DFT results

* Cl located at the Σ7 (321)[-111] symmetrical tilt grain boundary in body-centred cubic Mo, 0.93 nm² per solute atom: r2SCAN (remark: only its sign was checked against measurements) Rice-Wang change in work of separation per solute atom, solute left in its as-cleaved position (negative if embrittling) -3.94 eV, Δ(2γ_int), solute left at its as-cleaved site -0.68 J/m^2
* H at the fcc Cu Σ5 (310)[001] symmetric tilt GB, 0.81 nm² per solute atom: PBEsol (remark: only its sign in r2SCAN was checked against measurements) Rice-Wang strengthening energy per solute atom (positive = strengthening, negative = embrittling), solute in its most stable site on either fracture surface -0.43 eV